Task: estimate the r2SCAN+rVV10 result for the reaction MoO2Br* + H2 → MoHOBr(OH)* on amorphous HfO2 with 6.7 OH per nm², carrying the product of O-H* + MoO2Br2 → O-MoO2Br* + HBr (1.19 nm² cell) (remark: not checked against measurements; one patch of a glass that a learned potential made).
Answer: E_a from the adsorbed state 1.48 eV, transition-state energy relative to the separated reactants 1.34 eV and reaction energy from the separated reactants to the adsorbed products 0.50 eV